Simulation summary

beta-Co2As2O7 (C2/m), at 5 GPa by HISS => magnetic moment 0.5 μB/atom
zinc nickel silicide Zn₂Ni₃Si (R3̄m, #166) by PET-OMat-S (machine-learned potential) => Hill-averaged shear modulus GH 67.76 GPa, VRH Young's modulus 176.6 GPa, single-crystal elastic constant C11 230.3 GPa, single-crystal elastic constant C12 102.2 GPa, single-crystal elastic constant C13 99.05 GPa, single-crystal elastic constant C33 291.6 GPa
AgIn₂AsTe₂ (I4̄m2, #119) by r2SCAN => ΔHf -0.4 eV per atom
NbBS (R-3m) by LDA => average volume per atom 13 Å³/atom